First-principles data

We ran GGA-PBEsol on hexagonal Mg3Y3AgSi2 (P-62m) and found that its bulk modulus is 74 GPa.

When trigonal HfNb3CN3 (P3m1) is calculated with GGA-PBEsol, the bulk modulus is 315 GPa.

We ran HSE06 hybrid DFT on orthorhombic Hf2PtSi2 (Immm) and found that its bulk modulus is 185 GPa.

When orthorhombic Sr2Fe3O5 (Cmmm) is calculated with GGA-PBEsol (remark: doubtful), the bulk modulus is 98 GPa.